DFT results

1. a single Si adatom on W(211): PBEsol distance to the nearest W atom (at its lowest site) 2.51 Å, height above the clean surface's outermost atom (at its lowest site) 1.06 Å, Bader charge (at its lowest site) -0.34 e, magnitude of its Hirshfeld spin moment (at its lowest site) 0.00 μB